DFT-PBEsol predicts that the (110) surface of CuNi₃ [P4/mmm] (d_slab = 3.5 Å) has a net magnetic moment μ of 0.51 μB/atom.
DFT-HSE06 predicts that W3MoS4Te4 [Cm] (remark: doubtful: it includes the strain energy of another functional's geometry) has a formation energy of -0.53 eV atom⁻¹.
r2SCAN-L predicts that Ga₄ScTa₂ [I4/mmm] (remark: doubtful: it includes the strain energy of another functional's geometry) has a formation energy of -0.36 eV atom⁻¹.
mBEEF gives PtSnU [P-62m] an average DOS within approximately ±0.2 eV of the Fermi level of 0.834 states/eV per atom, a spin polarization around the Fermi energy of 54.29 % and a maximum spin magnetic moment on a single atom of 2.616 Bohr magnetons.
DFT (LDA) predicts that a (001) film of IrNiO4 (about 10 Å thick (on the ordered crystal's own axes), with S for the outermost O) has an average DOS within approximately ±0.2 eV of the Fermi level of 0.673 states/eV per atom.
DFT-PBEsol predicts that the (11-20) surface of CuNiSb₂ [P-3m1] (d_slab = 14.2 Å) has an average DOS within approximately ±0.2 eV of the Fermi level of 0.438 states/eV per atom.
HISS predicts that BCaGaO₆Sn [R3] has a computed band gap of 5.86 eV.
DFT-HSE06 predicts that a neutral Hf-on-Ca antisite (site 1 of 2) in Ca2HfZrSb4 [P2/m] (32-atom cell) has an average DOS within approximately ±0.4 eV of the Fermi level of 0.240 states/eV per atom.
DFT-r2SCAN gives AsLa₄Te₃ [R-3m] an a of 4.507 angstrom, a unit-cell parameter c of 45.13 angstrom, a ρ_calc of 6.359 g cm⁻³, a mean nearest-neighbor separation of 3.172 angstrom and a shortest interatomic distance d_min of 3.071 angstrom.
DFT-r2SCAN predicts that AgAu3Hg4SeS3 [P1] (remark: doubtful: it relaxed to a cell whose proportions differ from the given one's by over 8%) has an electron effective mass of 0.26 m_e.
DFT-r2SCAN predicts that CaS₂Y [P6₃/mmc] has an a of 3.908 angstrom and a unit-cell parameter c of 13.36 angstrom.
optPBE-vdW gives a Zn dopant on a Cu site in CuS₄Zr₂ [I4₁/amd] (site fraction 1/4) an average DOS within approximately ±0.4 eV of the Fermi level of 0.423 states/eV per atom.
HISS gives a neutral W-on-Ni antisite (site 3 of 3) in Ni₇W [P-6m2] (24-atom host supercell) (remark: doubtful: the average over energy may be far from the value at the Fermi level itself, and can even change the other way) an average DOS within approximately ±0.4 eV of the Fermi level of 0.533 states/eV per atom.
MACE-MPA-0 (machine-learned potential) gives O₂Sc₄Sn₃Y₂ [I4/mmm] an elastic stiffness constant C44 of 47.49 GPa, a Poisson's ratio (Hill) of 0.246, a longitudinal sound speed in the polycrystalline material of 5.329 km/s, a polycrystalline transverse sound velocity of 3.092 km/s and a Debye temperature from elastic wave velocities of 367.6 K.
DFT-PBEsol gives the (001) surface of CuKS [Pnma] (d_slab = 15.5 Å) a computed band gap of 1.19 eV.
DFT-r2SCAN predicts that AsYZr [I4/mmm] has an average DOS within approximately ±0.4 eV of the Fermi level of 0.812 states/eV per atom.
DFT-PBEsol gives Cd3Zn2SeTe4 [R3m] a computed band gap of 0.46 eV.
HLE16 predicts that W3S4Te2 [Cm] (remark: doubtful) has an electron effective mass of 0.80 m_e.
DFT-HSE06 predicts that S substituting for O (site 3 of 9) in K3TaNb2O9 [Pm] (1 in 18) has an a of 3.880 angstrom, a unit-cell parameter b of 3.887 angstrom, a unit-cell parameter c of 15.68 angstrom, an average nearest-neighbor distance at the 2-coordinate dopant site of 2.465 angstrom and a ΔV_atom/V_atom of 22.59 %.
DFT-r2SCAN gives the (10-10) surface of Al₃RhSc₃Si₂ [P-62m] (d_slab = 5.7 Å) a work function φ of 3.58 eV.
DFT-HSE06 predicts that neutral interstitial Li in AuGa₅Te₈ [P-42m] (28-atom host supercell) has a computed largest gap near E_F of 0.813 eV and a computed energy of the lowest unoccupied state relative to the highest occupied state of 0.000 eV.
DFT-HSE06 gives a Zn dopant on a Co site (4-fold site) in Co₂P₂Y [P4/nmm] (site fraction 1/16) (remark: doubtful: it includes the strain energy of another functional's geometry) a substitution energy E_sub of -0.19 eV.
DFT-r2SCAN predicts that a neutral Ti-on-Al antisite (next to 10 Al and 2 Ti) in Al₇Ti [Fm-3m] (supercell of 32 atoms, under titanium-rich conditions) has a defect formation enthalpy ΔH_f of -1.09 eV.
DFT-PBEsol gives the (100) surface of In2Sn5 [Immm] (5.0 Å film) (remark: doubtful) an average DOS within approximately ±0.2 eV of the Fermi level of 0.642 states/eV per atom.